When S on C's site next to Sc on Si's site in 4H-SiC [P63mc] (4H polytype, charge +1, C3v symmetry, atom: the defect's S, with 3 Si and 1 Sc as neighbours) is calculated with DFT (r2SCAN), the single-atom (Einstein) wavenumber (stiffest axis, with all other atoms held) is 405 cm-1, the single-atom (Einstein) wavenumber (middle axis, with all other atoms held) is 403 cm-1 and the single-atom (Einstein) wavenumber (softest axis, with all other atoms held) is 390 cm-1.